First-principles data

With DFT (r2SCAN), we obtain for CaRh$_{3}$B$_{2}$(11$\bar{2}$1) (space group P6/mmm, hexagonal) a surface energy of 1.89 J/m².
With DFT (r2SCAN), we obtain for AgCu$_{2}$TaS$_{4}$(001) (space group P$\bar{4}$2m, tetragonal) (remark: may be polar) a surface energy of 0.60 J/m².
With DFT (r2SCAN), we obtain for β-cadmium diphosphide(101) (space group P4$_{3}$2$_{1}$2, tetragonal) a surface energy of 0.72 J/m².
With DFT (r2SCAN), we obtain for the (100) surface of Ca6Ag2Hg (space group Immm) a surface energy of 0.58 J/m².
Calculations on Mg$_{4}$Ti$_{5}$OsO$_{16}$(001) (space group P1, triclinic) with DFT (r2SCAN) (remark: may be polar) yield a surface energy of 1.06 J/m².
Calculations on G-phase Zr$_{6}$Ni$_{7}$Al$_{16}$(331) (ISPIN = 1) with DFT (r2SCAN) yield a surface energy of 2.00 J/m².
With DFT (r2SCAN), we obtain for dolomite-type MgSn(BO$_{3}$)$_{2}$(2$\bar{1}$$\bar{1}$6) a surface energy of 1.27 J/m².
With DFT (r2SCAN), we obtain for BiPd$_{2}$Te$_{3}$(0001) (space group P$\bar{3}$m1, trigonal) a surface energy of 0.29 J/m².
Calculations on sodalite-type C4A3(211) with DFT (r2SCAN) yield a surface energy of 1.45 J/m².
Calculations on the (10-1) surface of Mg3ZnO4 (space group Cm) with DFT (r2SCAN) yield a surface energy of 1.41 J/m².
With DFT (r2SCAN), we obtain for the (321) surface of FeCo4Al3 (space group Im-3m) a surface energy of 2.64 J/m².
With DFT (r2SCAN), we obtain for Ta$_{5}$W$_{3}$(111) (space group P4/mmm, tetragonal) a surface energy of 3.06 J/m².
With DFT (r2SCAN), we obtain for Mg$_{7}$BeGa$_{16}$Si$_{8}$As$_{32}$(102) (space group I$\bar{4}$2m, tetragonal) a surface energy of 0.91 J/m².
With DFT (r2SCAN), we obtain for Li$_{13}$P$_{4}$N$_{10}$Br$_{3}$(110) (space group Fm$\bar{3}$m, cubic) a surface energy of 0.89 J/m².
With r2SCAN+rVV10, we obtain for Cu$_{15}$Hg$_{8}$ReSi$_{8}$Te$_{24}$S$_{8}$(100) (space group P1, triclinic) a surface energy of 0.44 J/m².
With DFT (r2SCAN), we obtain for Cs$_{2}$Cd$_{2}$O$_{3}$(001) (space group P2$_{1}$/c, monoclinic) a surface energy of 0.39 J/m².